Calculated properties

Within r2SCAN+rVV10//rev-vdW-DF2, the atomic O adsorbate on the Si-terminated PtSi(011) slab (axis setting b < a < c) (remark: the same calculation in rev-vdW-DF2 missed its lab check; the surface itself rearranges) is found to have a formation energy relative to H2O(g) and H2(g) of -0.51 eV. Al(iPr-amd)I2 adsorbed on Al/Co-terminated CoAl(110) (iPr-amd: N,N'-diisopropylacetamidinate) was studied in detailed balance with unit sticking on optB88-vdW//rev-vdW-DF2 (remark: the same calculation in rev-vdW-DF2 missed its lab check on binding energies; an adsorbate has partly split), where its log10 of the rate constant for desorption in s⁻¹ at 200 °C equals -17.4, its log10 of the rate constant for desorption in s⁻¹ at 300 °C equals -11.1 and its log10 of the rate constant for desorption in s⁻¹ at 400 °C equals -6.7.